With r²SCAN+rVV10//rev-vdW-DF2, we obtain for Al(dmap)(CH3)2 adsorbed on Al/Ni-terminated NiAl(110) (dmap: 1-dimethylamino-2-propoxide) (remark: the same calculation in rev-vdW-DF2 missed its lab check on binding energies) a ΔG of adsorption at 200 °C and a pressure of 10 Pa, harmonic adsorbate model of -0.11 eV, a ΔG of adsorption at 300 °C and a pressure of 10 Pa, harmonic adsorbate model of 0.18 eV and a ΔG of adsorption at 400 °C and a pressure of 10 Pa, harmonic adsorbate model of 0.47 eV.